Computed values

| Compound | Space group | System | Method | Remark | Result |
|---|---|---|---|---|---|
| cubic perovskite barium stannate | - | Ag dopant on a Sn site (Ag_Sn), substitution level 1/7 | PBEsol | - | net spin moment of the cell 0.997 μB; largest spin moment on one atom 0.333 μB |
| Cl2PtTe | P2_1/m, No. 11 | Sb dopant on a Pt site (Sb_Pt), substitution level 1/8 | vdW-DF-cx | - | net spin moment of the cell 0.993 μB; largest spin moment on one atom 0.241 μB |
| ClHIK | Pm, No. 6 | neutral H vacancy (V_H), simulation box of 32 atoms | r²SCAN+D3(BJ) | - | net spin moment of the cell 1 μB; largest spin moment on one atom 0.417 μB |
| AcNaTe2 | R-3m, No. 166 | neutral Li interstitial (Li_i), simulation box of 28 atoms | r²SCAN | doubtful | net spin moment of the cell 0.233 μB; largest spin moment on one atom 0.018 μB |
| In2Ga3AsSb4 | Cm | neutral Sb-on-Ga antisite (site 2 of 3), 30-atom cell | HSE06 | doubtful | net spin moment of the cell 0.500 μB; largest spin moment on one atom 0.041 μB |
| Rb2KTeH | P4/mmm | Bi substituting for Te, 1 in 8 | optB86b-vdW | - | net spin moment of the cell 0.999 μB |
| Ba2LaO6Ta | R-3, No. 148 | Zr dopant on a La site (Zr_La), substitution level 1/4 | HSE06 | doubtful | net spin moment of the cell 0.500 μB; largest spin moment on one atom 0.081 μB |
| Mg2InAl3O8 | C2/m | neutral Al vacancy (6-fold site), 28-atom cell | r²SCAN | - | net spin moment of the cell 3 μB; largest spin moment on one atom 0.584 μB |
| AlFe2Mn | I4/mmm, No. 139 | Co dopant on an Al site (Co_Al), substitution level 1/8 | PBEsol | doubtful: the moment doesn't fit the electron count, so bands are partly filled on this k-mesh | net spin moment of the cell 4.175 μB; largest spin moment on one atom 2.191 μB |
| calcite-type iron borate | - | neutral O self-interstitial (O_i), simulation box of 40 atoms | r²SCAN+rVV10 | - | net spin moment of the cell 0.000 μB; largest spin moment on one atom 3.901 μB |
| F7FrY2 | Cmmm, No. 65 | neutral F vacancy (V_F) (site 3 of 3), simulation box of 30 atoms | PBEsol | - | net spin moment of the cell 1 μB; largest spin moment on one atom 0.066 μB |
| CuOSSc | R-3m, No. 166 | Cl dopant on an O site (Cl_O), substitution level 1/8 | PBEsol | - | net spin moment of the cell 1 μB; largest spin moment on one atom 0.123 μB |
| SC16 gallium arsenide | - | Fe dopant on a Ga site (Fe_Ga), substitution level 1/16 | mBJ | - | net spin moment of the cell 5 μB; largest spin moment on one atom 3.451 μB |
| AuMnO3 | P-1, No. 2 | H dopant on an O site (H_O) (next to 1 Au and 2 Mn), substitution level 1/18 | r²SCAN+rVV10 | not the ground state | net spin moment of the cell 25 μB; largest spin moment on one atom 3.952 μB |
| Ba2O5W | Pnma, No. 62 | Ti dopant on a W site (Ti_W), substitution level 1/4 | PBEsol | - | net spin moment of the cell 2 μB; largest spin moment on one atom 0.692 μB |
| AgO2Rb | Cmcm, No. 63 | Cl dopant on an O site (Cl_O), substitution level 1/16 | r²SCAN+D4 | - | net spin moment of the cell 1 μB; largest spin moment on one atom 0.365 μB |
| β-potassium borohydride | - | Sn dopant on a B site (Sn_B), substitution level 1/8 | r²SCAN | - | net spin moment of the cell 1 μB; largest spin moment on one atom 0.036 μB |
| potassium hexaiodoplatinate(IV) | P4/mnc, No. 128 | Te dopant on an I site (Te_I) (5-fold site), substitution level 1/24 | r²SCAN | - | net spin moment of the cell 1 μB; largest spin moment on one atom 0.426 μB |
| yttrium indium oxide | P6_3cm, No. 185 | Cd dopant on an Y site (Cd_Y) (site 2 of 2), substitution level 1/6 | PBEsol | - | net spin moment of the cell 1.001 μB; largest spin moment on one atom 0.111 μB |
| H6Li4Ru | R-3c, No. 167 | neutral Li vacancy (V_Li) (8-fold site), simulation box of 44 atoms | HSE06 | - | net spin moment of the cell 1 μB |
| Ca7CuO12Pt2 | C2, No. 5 | Ir dopant on a Pt site (Ir_Pt), substitution level 1/4 | Hartree-Fock | - | net spin moment of the cell 3 μB; largest spin moment on one atom 0.928 μB |
| MoVSe4 | Pmma | Cl substituting for Se (next to 1 Mo and 2 V), 6.25% Cl | HSE06 | doubtful | net spin moment of the cell 2.999 μB; largest spin moment on one atom 1.425 μB |
| BiCaO3 | R3, No. 146 | Na dopant on a Ca site (Na_Ca) (site 2 of 2), 25% Na doping | r²SCAN+D3(BJ) | - | net spin moment of the cell 0.998 μB; largest spin moment on one atom 0.170 μB |
| eulytine (bismuth orthosilicate) | - | Hg dopant on a Bi site (Hg_Bi), substitution level 1/8 | LDA | doubtful | net spin moment of the cell 0.309 μB; largest spin moment on one atom 0.019 μB |
| Ga7InS3Se5 | P1, No. 1 | Br dopant on a S site (Br_S) (site 3 of 3), substitution level 1/6 | r²SCAN+rVV10 | - | net spin moment of the cell 0.997 μB; largest spin moment on one atom 0.131 μB |
| AlGa2N3 | P-4m2, No. 115 | neutral N vacancy (V_N) (site 1 of 3), simulation box of 48 atoms | r²SCAN | doubtful | net spin moment of the cell 1 μB |
| aluminum antimonide | - | Mo dopant on an Al site (Mo_Al), substitution level 1/16 | PBEsol | - | net spin moment of the cell 1 μB; largest spin moment on one atom 0.750 μB |
| CaSnAs2O8 | C2/m | neutral Ca vacancy, 48-atom cell | BLYP | - | net spin moment of the cell 2 μB; largest spin moment on one atom 0.495 μB |
| sodium hexafluorostannate | P-31m, No. 162 | neutral F vacancy (V_F), simulation box of 27 atoms | r²SCAN+D3(BJ) | - | net spin moment of the cell 1 μB; largest spin moment on one atom 0.151 μB |
| AlBiO4 | Cmmm | neutral aluminum-on-bismuth antisite defect, 24-atom host supercell | PBEsol | doubtful: the moment doesn't fit the electron count, so bands are partly filled on this k-mesh | net spin moment of the cell 1.656 μB; largest spin moment on one atom 0.417 μB |
| AlN7Sc4Y2 | R-3m, No. 166 | neutral Y vacancy (V_Y), simulation box of 42 atoms | optB86b-vdW | doubtful | net spin moment of the cell 0.192 μB; largest spin moment on one atom 0.025 μB |
| MgCd2ZnO4 | Cm | N substituting for O (site 6 of 8), 6.25% N | r²SCAN | - | net spin moment of the cell 1 μB; largest spin moment on one atom 0.646 μB |